First-principles data

MoPtRuW [Ama2] was studied in PBEsol, where its lowest optical phonon frequency at Γ (imaginary shown as negative) equals 73.92 cm^-1.
Within PBEsol, InGa2AlSb2As2 [Cm] is found to have a lowest optical phonon frequency at Γ (imaginary shown as negative) of 42.86 cm^-1.